Calculated properties

Calculations on YGaSiGe (P4/mmm) (2/2 superlattice) with PBEsol yield an E$_f$ of -0.47 eV per atom.
Calculations on AuIn2 (I4/mcm) with vdW-DF-cx yield a density of states within about 0.4 eV of the Fermi energy of 0.368 states/eV per atom.
Calculations on TaMnO$_2$F$_4$ (P4/mmm) (1/1 superlattice) with HSE06 (remark: doubtful: it includes the strain energy of another functional's geometry) yield an E$_f$ of -2.68 eV per atom.
With PBEsol, we obtain for Fe$_2$CoNi$_4$W (P4/mmm) (2/2 superlattice) a net magnetization of 0.77 μ_B/atom.
With MACE-MPA-0 (machine-learned potential), we obtain for BaCa$_2$Mg (P4mm) a polycrystalline shear modulus in the Voigt-Reuss-Hill approximation of 8.98 GPa, a Hill Young's modulus E$_H$ of 22.86 GPa, a c$_{11}$ of 26.29 GPa, a c$_{12}$ of 10.08 GPa, a c$_{13}$ of 14.80 GPa and a c$_{33}$ of 19.05 GPa.
Calculations on LaCuAu$_2$ (Cmcm) with vdW-DF-C09 yield a density of states within about 0.4 eV of the Fermi energy of 0.488 states/eV per atom.
Calculations on LaGaTeSe (Pm) (2/2 superlattice) with MS-PBEl (remark: doubtful: it includes the strain energy of another functional's geometry) yield an E$_f$ of -1.22 eV per atom.
Calculations on LaYIr2Zn (Pmmn) (2 + 2 superlattice) with SevenNet-0 (machine-learned potential) yield a polycrystalline shear modulus in the Voigt-Reuss-Hill approximation of 21.01 GPa, a Hill Young's modulus E$_H$ of 59.12 GPa, a polycrystalline Poisson's ratio ν (Hill average) of 0.407, a v$_L$ (polycrystal) of 3.571 km s⁻¹, a S-wave velocity of the polycrystalline material of 1.416 km s⁻¹ and an elastic Debye temperature θ$_D$ of 171.9 K.
Calculations on TiAu$_2$ (I4/mmm) with SevenNet-0 (machine-learned potential) yield an E$_f$ of -0.46 eV per atom.
With HSE06, we obtain for BaPtInGe$_2$ (I4mm) a density of states within about 0.4 eV of the Fermi energy of 0.280 states/eV per atom.
With PBEsol, we obtain for RbK2Cu3P2 (No. 166) an atomic volume of 22.9 A^3/atom.
Calculations on Li$_2$YAg (F-43m) with r2SCAN yield a density of states within about 0.4 eV of the Fermi energy of 0.895 states/eV per atom.
With r2SCAN, we obtain for Cs$_2$BiSbS$_4$ (P3m1) (3/3 superlattice) a direction-averaged hole mass m$_h$ (harmonic mean) of 1.902 m_e.
Calculations on ordered MnCoPtAl$_{0.5}$Ga$_{0.5}$ (P-4m2) (1/1 superlattice) with r2SCAN yield a density of states within about 0.4 eV of the Fermi energy of 0.247 states/eV per atom, a spin polarisation near the Fermi level of 52.42 % and a largest on-site spin moment of 3.627 Bohr magnetons.
With LDA, we obtain for ordered Ba$_{0.25}$Sr$_{0.5}$Ca$_{0.25}$Ir (Pm) (1/1 superlattice) a density of states within about 0.4 eV of the Fermi energy of 0.557 states/eV per atom.
With M06-HF, we obtain for SnZnTeSe (P3m1) a calculated bandgap of 4.64 eV.